Computed values

Mg4SSeTe2 (Pm), at 1.5 GPa
functional: DFT-PBE
unit-cell parameter a: 6.011 Å
unit cell dimension b: 4.314 Å
unit-cell parameter c: 8.710 Å
mass per unit volume: 3.407 g/cm³
mean nearest-neighbour (NN) spacing: 2.562 Å
Mg-site bond length averaged over the 4 nearest neighbours: 2.645 Å

niobium molybdenum nitride NbMoN<sub>2</sub> (No. 164), under 15 GPa pressure
functional: DFT (LDA)
density of states within about 0.2 eV of the Fermi energy: 0.333 states/eV per atom

MnFe2Si (R-3m), +1.5% biaxial strain in the (11-20) plane, other dimensions held
functional: DFT-PBE
remark: doubtful
density of states within about 0.4 eV of the Fermi energy: 0.755 states/eV per atom
largest on-site spin moment: 2.605 μ_B
E<sub>strain</sub>: 7.871 meV atom⁻¹
average in-plane stress (tensile positive): 7.543 GPa

tantalum niobium selenide TaNbSe<sub>8</sub> (No. 89), (001) in-plane biaxial strain of +0.8%
functional: DFT-PBE
density of states within about 0.2 eV of the Fermi energy: 0.266 states/eV per atom
E<sub>strain</sub>: 1.066 meV atom⁻¹
average in-plane stress (tensile positive): 0.957 GPa

lithium lanthanum iron oxide LiLa<sub>2</sub>FeO<sub>6</sub> (No. 148), (0001) in-plane biaxial strain of -1.2%
functional: DFT-PBEsol
remark: doubtful
hole effective mass (harmonic mean over directions): 1.326 m0

Ta3RuS7Se (P3m1)
functional: PBE+D3(BJ)
volume: 18.1 A^3/atom

gallium aluminum phosphide Ga<sub>3</sub>AlP<sub>4</sub> (No. 160)
functional: GFN1-xTB (tight binding)
volume: 22.2 A^3/atom

indium gallium phosphide InGa<sub>2</sub>P<sub>3</sub> (No. 21)
functional: PBE+D3
computed electronic band gap: 1.18 eV